DFT results

CuGeP₂, (110)-cut slab, film thickness ~8 Å, plane indexed on the ordered lattice, As replacing the outermost P atoms by HISS -> VBM depth below vacuum 5.30 eV
Y2ScRh3, (010) film, about 14 Å thick ({110} on the underlying cubic axes), with Ir for the outermost Rh by HISS+SOC -> N(E) within ~0.2 eV of EF 0.412 states/eV per atom
Pb4Cd2S3Se3 (space group C2/m) by hybrid DFT (HSE06) (remark: doubtful) -> effective mass of electrons 0.19 m_0
A15 V₃Ir (space group No. 223), point defect Au_Ir, 1 out of 8 by MS1 -> N(E) within ~0.4 eV of EF 0.772 states/eV per atom
Cu2CdGeS4 (space group I-42m), (100) surface, 10.9 Å film by DFT-LDA (remark: doubtful: it includes the strain energy of another functional's geometry) -> surface energy per unit area 1.07 J/m²
La5Si3O (space group P63/mcm), S substituting for O, 1 in 4 by SevenNet-l3i5 (machine-learned potential) -> substitution energy E_sub 1.80 eV
trigonal MgI₂ (space group No. 156), point defect S_I (site 3 of 6), 1 out of 24 by PET-OMat-S+D3(BJ) (machine-learned potential) -> substitution energy E_sub 1.43 eV
monoclinic Mn₂SnS₆ (space group No. 12), freestanding sheet, number of layers: 2 by hybrid DFT (HSE06) -> total magnetic moment per atom 0.67 μB per atom
orthorhombic MnPdPt₃Zn₃ (space group No. 47) by DFT (r2SCAN) -> Poisson's ratio νH in the Hill approximation 0.326, longitudinal sound velocity vl (polycrystalline) 4.502 km s⁻¹, transverse acoustic velocity vT in polycrystalline form 2.288 km s⁻¹, θD^el 314.5 K
triclinic W₃ReSSe₇ (space group No. 1), substitutional vanadium on the tungsten site (next to 2 S and 4 Se), 1 out of 6 by r²SCAN+D3(BJ) -> N(E) within ~0.4 eV of EF 0.290 states/eV per atom
tetragonal La₂Ta₂O₅Se₂ (space group No. 139) by hybrid DFT (HSE06) -> N(E) within ~0.4 eV of EF 0.287 states/eV per atom
trigonal Pb₂Sn₄S₃Se₃ (space group No. 156), point defect S_Sn× (site 4 of 4), supercell size: 36 atoms, reference: pure elements by DFT (r2SCAN) (remark: doubtful: it includes the strain energy of another functional's geometry) -> formation energy 1.45 eV
CsKO (space group C2/m) by MACE-MPA-0 (machine-learned potential) -> E_form -1.06 eV per atom
hexagonal AuCuGa₂O₄ (112̄0) (space group No. 187), t_film = 7.5 Å by r²SCAN+D4 -> electron affinity χ 4.14 eV
rhombohedral Zr₂Nb₃Fe (space group No. 166) by r²SCAN+rVV10 -> N(E) within ~0.4 eV of EF 0.848 states/eV per atom
tetragonal Li₂CuSn₂ (101) (space group No. 141), t_film = 8.6 Å by hybrid DFT (HSE06) (remark: doubtful: it includes the strain energy of another functional's geometry) -> surface energy per unit area 0.74 J/m²
GaAl3Sb4 (space group Pmm2), As substituting for Sb (next to 3 Al and 1 Ga), 1 in 16 by SOGGA11 -> substitution energy E_sub -0.63 eV
tetragonal Pd₈Cu (110) (space group No. 139), t_film = 17.3 Å by DFT (PBEsol) -> N(E) within ~0.2 eV of EF 1.648 states/eV per atom
tetragonal Hg₃ZnTe₄ (100) (space group No. 121), t_film = 9.6 Å by hybrid DFT (HSE06) (remark: doubtful: it includes the strain energy of another functional's geometry) -> surface energy per unit area 0.36 J/m²
Mo4BSi (space group P4/mcc) by DFT (r2SCAN) -> cell parameter a 5.727 Å, c-axis lattice parameter 4.853 Å, density ρ 8.822 g/cm3, mean nearest-neighbour (NN) spacing 2.381 Å, smallest interatomic separation 2.372 Å
Si2Te2I (space group P-1) by HSE06+D3 -> cell parameter a 6.843 Å, b-axis lattice constant 7.559 Å, c-axis lattice parameter 8.122 Å, density ρ 3.986 g/cm3, mean nearest-neighbour (NN) spacing 2.433 Å, average interlayer spacing 7.784 Å
CuSnSbSe3 (space group P21/m), (010) surface, 8.0 Å film by DFT (r2SCAN) (remark: doubtful: it includes the strain energy of another functional's geometry) -> surface energy per unit area 0.17 J/m²
tetragonal Ti₅WCo₄ (space group No. 123) by EAM (force field) (remark: without LO-TO splitting) -> highest optical phonon frequency at Γ 267 1/cm
monoclinic Cd₃ZnSn₂O₈ (space group No. 6) by DD-r²SCANH -> calculated maximum gap around the Fermi energy 3.027 eV, calculated energy gap between occupied and unoccupied states 3.027 eV
hexagonal ZrRh₆Ge₄ (space group No. 187), point defect V_Rh× (5-fold site), periodic cell with 33 atoms by hybrid DFT (HSE06) -> N(E) within ~0.4 eV of EF 0.298 states/eV per atom
orthorhombic Sr₅Au₂Ag (space group No. 69) by DFT (r2SCAN) -> cell parameter a 11.83 Å, b-axis lattice constant 11.87 Å, c-axis lattice parameter 15.67 Å
orthorhombic CdZn₂Te₃ (010) (space group No. 44), t_film = 13.2 Å by HISS -> calculated band-gap energy 2.57 eV
trigonal Ta₂W₂S₇Te (space group No. 156), point defect Al_W (next to 3 S and 3 Te), 1 out of 8 by HSE06+D3(BJ) (remark: doubtful: the cells may differ in a second way, such as a distortion that only some of them made, so their differences needn't come from the stated change) -> N(E) within ~0.4 eV of EF 0.322 states/eV per atom
orthorhombic K₂AuAgO₄ (010) (space group No. 38), t_film = 10.7 Å by hybrid DFT (HSE06) -> calculated minimum direct band gap 2.244 eV
PuH2 (space group Fm-3m), neutral C interstitial, 24-atom cell by HISS (remark: not the ground state) -> N(E) within ~0.4 eV of EF 0.489 states/eV per atom, spin polarization ratio near the Fermi energy 84.53 %, net magnetic moment of the simulation cell (spin only) 42.86 Bohr magnetons, maximum spin magnetic moment on a single atom 4.359 Bohr magnetons
orthorhombic Cd₃HgSe₂S₂ (space group No. 38) by DFT (PBEsol) -> bulk modulus B 56 GPa
tetragonal TiZnIn₂ (space group No. 123), point defect Mn_Ti, 25% Mn doping by DFT (PBEsol) -> N(E) within ~0.4 eV of EF 0.505 states/eV per atom, spin polarization ratio near the Fermi energy 16.23 %, net magnetic moment of the simulation cell (spin only) 3.376 Bohr magnetons, maximum spin magnetic moment on a single atom 3.438 Bohr magnetons